Computed values

* BaSi4O9 in P-6c2: HSE06 hybrid DFT theoretical band-gap energy 6.22 eV
* Li2SrCaAs2 in P-3m1: PET-MAD-S 1.6 (machine-learned potential) cell volume per atom 22.2 Å³ per atom
* cesium orthoborate (Cs3BO3) in P63/m, hexagonal: DFT-LDA formation energy per atom -2.06 eV/atom
* ordered Mg0.25Cd0.75Se0.25Te0.75 in P3m1, trigonal: PBEsol+D3(BJ) (remark: without LO-TO splitting) highest Γ-point phonon frequency 279 cm⁻¹
* AgCu in P63/mmc: M06-SX electronic DOS in a window of about ±0.2 eV centered on the Fermi energy 0.198 states/eV per atom, average Fermi velocity 11.16 10⁵ m/s
* Ba3SrTa2O9 in P-3m1, trigonal: DD-r2SCANH theoretical E_g (direct) 6.114 eV
* K2SnH6 in Fm-3m, cubic: r2SCAN0 theoretical band-gap energy 3.19 eV
* Ca2Tl3Al in Cm, monoclinic: DFT-LDA cell volume per atom 25.3 Å³ per atom